Calculated properties

Formula & Space group & Functional & Average volume per atom [A^3/atom] \\
\hline
rhombohedral Be3P2O8 & R3, rhombohedral & r²SCAN & 10 \\
orthorhombic HfSiO & Cmcm, orthorhombic & r²SCAN & 14 \\
tetragonal Ti2Na2Ge2O & I4/mmm, tetragonal & r²SCAN & 18 \\
orthorhombic Pu2SrO4 & Pnma, orthorhombic & r²SCAN & 16 \\
cubic In3O4 & Fd-3m, cubic & r²SCAN & 14 \\
triclinic Mg2S2Br3 & P-1, triclinic & r²SCAN & 29 \\
SrScGe & I4/mmm & r²SCAN & 27 \\
monoclinic Bi2GeTeO8 & P2/c, monoclinic & r²SCAN & 14 \\
monoclinic Cu16Y7LiO32 & P2, monoclinic & B3LYP & 11 \\
orthorhombic Ni5Ge2 & Cmmm, orthorhombic & r²SCAN & 11 \\
orthorhombic ZnMg2N2 & Ibca, orthorhombic & r²SCAN & 12 \\
RuIrSb2Te2 & P21/c & r²SCAN & 22 \\
triclinic Mo2TaRuSc17O36 & P1, triclinic & r²SCAN & 11 \\
Ni2Ga2Ge & P-3m1 & r²SCAN & 14 \\
tetragonal NiRbO2 & I-42d, tetragonal & r²SCAN+U & 16 \\
chalcopyrite-type ZnSiP2 & - & r²SCAN & 19 \\